Formula & Space group & Case & Method & Remark & Result \\
\hline
Co3Sc2Si & P6_3/mmc, No. 194 & point defect Co_Sc^0, periodic cell with 36 atoms & r2SCAN & - & density of states within about 0.4 eV of the Fermi level 0.719 states/eV per atom; spin polarisation near the Fermi level -33.76 %; net spin moment of the cell 16.57 μB; largest spin moment on one atom 1.777 μB \\
Hf2Se4SnTe2 & P3m1, No. 156 & point defect In_Hf (next to 3 Se and 3 Te), 1/8 substitution & r2SCAN & - & density of states within about 0.4 eV of the Fermi level 0.182 states/eV per atom \\
tungsten digermanide (WGe2) & I4/mmm, No. 139 & point defect Ag_Ge, 1/18 substitution & HSE06 & - & density of states within about 0.4 eV of the Fermi level 0.269 states/eV per atom \\
Pt5Sn & C2/m & - & r2SCAN & - & density of states within about 0.4 eV of the Fermi level 0.739 states/eV per atom \\
NbPt9Zn2 & P4/mmm, No. 123 & point defect Al_Zn, 1/4 substitution & N12 & - & density of states within about 0.4 eV of the Fermi level 0.587 states/eV per atom \\
NbRu2RhAl2 & P4mm & Ag substituting for Ru (14-fold site), 1 in 8 & HSEsol & - & density of states within about 0.4 eV of the Fermi level 0.361 states/eV per atom \\
W5Mo7 & P2/m & neutral Mo vacancy (site 2 of 4), 24-atom cell & r2SCAN & - & density of states within about 0.4 eV of the Fermi level 0.535 states/eV per atom \\
TiFeSi & P-62m & - & BEEF-vdW & - & density of states within about 0.4 eV of the Fermi level 0.647 states/eV per atom; spin polarisation near the Fermi level 33.76 %; largest spin moment on one atom 0.993 μB \\
Ba2Ga3Mg6 & P31m, No. 157 & point defect Mg_Ba^0, periodic cell with 33 atoms & HSE06 & doubtful: the cell's symmetry or starting geometry may have kept it from a lower structure & density of states within about 0.4 eV of the Fermi level 0.501 states/eV per atom \\
Ta2Mn3Au & P63/mmc & - & PBEsol & - & density of states within about 0.4 eV of the Fermi level 0.980 states/eV per atom \\
ZrPdAl5 & P4/mmm & Pt substituting for Pd, 1 in 4 & vdW-DF3-opt1 & - & density of states within about 0.4 eV of the Fermi level 0.390 states/eV per atom \\
AgCaCuY & F-43m, No. 216 & - & SG4 & - & density of states within about 0.4 eV of the Fermi level 0.696 states/eV per atom \\